crystal & space group & theory & result \\
\hline
VCoRuRh & Pmmm & r2SCAN meta-GGA & absolute value of the nuclear quadrupole coupling constant of cobalt 17.7 MHz; highest pure quadrupole resonance frequency of cobalt 3.45 MHz; zz component of the Ru electric-field-gradient tensor in its principal axis system 3.08 ×10²¹ V/m²; EFG asymmetry parameter η at the Ru site 0.95; absolute value of the nuclear quadrupole coupling constant of ruthenium 34.2 MHz; highest pure quadrupole resonance frequency of ruthenium 9.12 MHz \\
Mn3YbRa4O12 & No. 166 & r2SCAN+U & Yb local moment -1.04 μB \\
UPbNa2O6 & No. 146 & r2SCAN meta-GGA & mn* parallel to the (001) plane 3.2 m₀; electron mass parallel to the c-axis 1.1 m₀ \\
Zn4Pd8Sr & No. 139 & r2SCAN meta-GGA & absolute value of the nuclear quadrupole coupling constant of zinc 11.3 MHz; highest pure quadrupole resonance frequency of zinc 3.39 MHz \\
NiAgZn2 & R-3m & r2SCAN meta-GGA & hyperbolic bandwidth 0.00 eV; mean imaginary dielectric constant ε₂ due to interband transitions at wavelengths of 800 to 2500 nm 29 \\
C34H28N6O2 & No. 2 & r2SCAN+rVV10 shifted to the HSE06 gap & RI (long-wavelength limit) 1.84; ε_inf 3.40; refractive index n (λ = 589 nm) 1.91; zero-frequency electronic birefringence Δn(0) 0.440; birefringence at 589 nm 0.513; V-number 16 \\
Pt6RuNi & No. 12 & r2SCAN meta-GGA & E_form 0.0 eV atom⁻¹ \\
Cu2LuGdO2S2 & No. 99 & r2SCAN meta-GGA & number of electrons in occupied 3p states per S atom 4.9; centroid of the occupied S 3p PDOS (E_VBM = 0) -3.91 eV \\
Au5Hf & No. 12 & r2SCAN meta-GGA & ⟨V_Bader⟩(Hf) 12.6 Å³; ⟨V_Bader⟩(Au) 19.1 Å³ \\
PtY3Rb3O8 & No. 166 & r2SCAN meta-GGA & convex hull distance ΔE_hull 44 meV/atom; crystal binding energy relative to isolated atoms 5.37 eV atom⁻¹; mass per unit volume 5.43 g/cm^3; SOC-corrected formation energy -2.513 eV atom⁻¹ \\
ZrIn3Cl7 & No. 8 & r2SCAN+rVV10 & m*_DOS (electrons) 5.2 m₀; effective density of states at the conduction band edge at 300 K 3e+20 cm⁻³; energy difference between the first and second conduction bands 0.01 eV; effective hole mass 0.65 m₀; mh* (DOS) 0.76 m₀; effective valence band density of states (300 K) 1.7e+19 cm⁻³ \\
NbTe3O9 & Cc & r2SCAN meta-GGA & effective hole mass along a direction tilted 2° from the normal to the a–b plane 1.8 m₀; valence-band hole effective mass at an angle of 2° to a 3.7 m₀; hole effective mass along the b axis 6.2 m₀ \\